PBEsol gives ordered Cd0.5Hg0.5O (P4/mmm) ((001) in-plane biaxial strain of +2.4%, no out-of-plane cell relaxation) a density of states N(E) averaged over approximately EF ± 0.2 eV of 0.169 states/eV per atom and an average Fermi velocity of 3.569 10⁵ m/s.

LDA gives MgHfP2 (R-3m) a density of states N(E) averaged over approximately EF ± 0.2 eV of 0.181 states/eV per atom and an average Fermi velocity of 6.444 10⁵ m/s.